First-principles data

- alpha-Al2O3 (space group R-3c), Zn on Al's site next to interstitial Cu, charge +1, spin 1/2, about C1 symmetry, nucleus: Cu with 6 O at 1.95 to 2.09 Å, 1 Zn at 2.18 Å and 1 Al at 2.28 Å, part of the defect and with the most spin: hybrid DFT (HSE06) (remark: transition-metal guests' couplings missed their lab check; much of the isotropic part may be the PAW potential's error; the orbital term is left out, and may be large) copper-63 hyperfine interaction along the principal axis of weakest coupling 44.7 MHz, principal value of A(⁶³Cu) with the second-largest magnitude -61.8 MHz, ⁶³Cu principal hyperfine coupling constant (largest in magnitude) -840 MHz, core-polarization contribution to the isotropic hyperfine coupling constant of ⁶³Cu -215 MHz
- orthorhombic zirconium oxide (ZrO2) (space group Pca21, no. 29), polar orthorhombic, shortest axis b and longest a, tensile loading along [100] with the other five stress components relaxed: DFT (r2SCAN) volume change at 1% tensile strain 0.5 %, volume change at 2.5% tensile strain 1.5 %, volume change at 3.8% tensile strain 2.4 %, volume change at 4.4% tensile strain 2.9 %, volume change at 5% tensile strain 3.6 %, volume change at 5.3% tensile strain 4.0 %
- amorphous In-Ga-Zn oxide (In:Ga:Zn = 2:3:1), O atom (bonded to 3 In and 1 Zn at 2.06 to 2.30 Å), defect-free, quenched sample 8: LAK on r2SCAN geometries (remark: such values missed their lab check; a learned potential made the glass) NQCC C_Q for ¹⁷O -2.30 MHz
- AgCl(100), reaction Ag* + Cl* + Hhfac(g) → Ag vacancy + Ag(hfac)(g) + HCl(g) at a top Ag atom (originally bonded to 4 Cl), 1.81 nm² cell: rev-vdW-DF2//r2SCAN+rVV10 (remark: r2SCAN+rVV10 missed its lab check on which materials etch; the whole slab distorted, so it may not be the real surface) overall reaction energy per atom removed 2.79 eV
- MeOH adsorbed on bare β-Si3N4(10-10), intact molecule, surface coverage 0.76 nm^-2: r2SCAN+rVV10 (remark: not checked against measurements) electronic adsorption energy ΔE_ads, exothermic negative -1.91 eV
- pristine GaN (10-10) facet, surface N atom (bonded to 3 Ga, and to Si of the adsorbate; level with the adsorbate-free surface's top heavy atom; one of 2 alike) beside reacted trisilylamine (split into H7NSi3 (on N) and 2 × H (on Ga)), adsorbate coverage of 1.01 per nm²: r2SCAN ΔSCF on r2SCAN+rVV10 geometries (remark: its lab check passed, but had no case like this; other products may be lower) N 1s core ionization energy (relative to the vacuum level of the surface with no adsorbate, calibrated using one experimental peak) 402.46 eV, N 1s core-level shift with respect to the substrate line 0.67 eV, initial-state term of ΔEB(N 1s) relative to the substrate line 0.29 eV, screening component of the substrate-referenced nitrogen 1s binding-energy shift 0.38 eV
- a-SiO2 terminated by OH at an areal density of 4.1 nm⁻², band of the C-C stretch of CH3 bonded to C (the lower in wavenumber of 2 such; 2 modes per cell) at the reacting site after the step O-H* + SiMe3(NEt2) → O-SiMe2(NEt2)* + CH4, lateral cell size 1.5 nm²: r2SCAN+rVV10 (remark: such values missed their lab check in r2SCAN+rVV10; one small patch, and a learned potential made the glass; the product may have lower forms) minimum harmonic wavenumber among the band's modes 890 cm^-1, ν̃_harm of the band's highest-wavenumber component 908 cm^-1
- HfO2(-111) (monoclinic, fluorinated, 18.3 F/nm²), one impact of a neutral 25 eV Ar atom, incidence at 75° to the normal, projectile path 0.66 Å from F raised 1.8 Å above the top and 1.29 Å from F raised 1.0 Å above the top, 0 K slab, depths from the highest atom of the host, negative above it: r2SCAN molecular dynamics (remark: one trajectory, not a mean) kinetic energy carried by the projectile 1.2 fs into the trajectory 25.02 eV, kinetic energy carried by the projectile 7.1 fs into the trajectory 24.98 eV, kinetic energy carried by the projectile 13 fs into the trajectory 24.87 eV, kinetic energy carried by the projectile 18.9 fs into the trajectory 24.77 eV, kinetic energy carried by the projectile 24.9 fs into the trajectory 24.83 eV, kinetic energy carried by the projectile 30.8 fs into the trajectory 24.92 eV
- Zr in place of one Si atom 3.0 Å below the Co/Si-terminated CoSi(100) surface: BEEF-vdW on rescaled rev-vdW-DF2 geometries (remark: the same calculation in rev-vdW-DF2 missed its lab check on pure metals; the clean slab may be magnetic) E_sub (Zr replacing Si, solid Zr and Si as references) 1.25 eV
- decomposition step of surface-bound cyclic CH2CH2CH2CH2CH2CH2CH2CH to cyclic CH2CH2CH2CH2CH2CH2CHCH plus adsorbed H on Ir(100): harmonic transition-state theory on RPBE//rev-vdW-DF2 log10(k1/s⁻¹), forward step, T = 200 °C 10.4, log10(k1/s⁻¹), forward step, T = 300 °C 10.8, log10(k1/s⁻¹), forward step, T = 400 °C 11.1, 300 °C reverse rate constant per site at unit coverages, log10(k/s⁻¹) 5.6
- cubic titanium monocarbide (TiC) (space group Fm-3m, no. 225), added Ir atom, in a C site, the original C pushed off it: DFT (r2SCAN) Bader charge on Ir -0.66 e, local magnetic moment on Ir 0 μ_B, Ω_rel 22.3 Å^3, closest Ir-C contact 2.03 Å, closest Ir-Ti contact 2.28 Å
- H-terminated Si(100)-(2×1) (one H per dimer atom), Cu atom (in C5HCuF6O2; bonded to 2 O, and to 3 Si of the surface) of the adsorbed product of the step Si-H* + Cu(hfac)2 → Si-Cu(hfac)* + Hhfac, adsorbate coverage of 0.85 per nm²: r2SCAN on r2SCAN+rVV10 geometries (remark: the product may have lower forms) atoms-in-molecules (AIM) charge on Cu in the ground state 0.39 e, atoms-in-molecules (AIM) charge on Cu with the core vacancy present and its charge counted 0.94 e, local spin magnetic moment on Cu in the ground state 0.11 μ_B, μ_spin(Cu) with the core hole 0.04 μ_B, increase in the adsorbate's Bader electron population with the core hole (an overestimate of the charge transfer) 0.35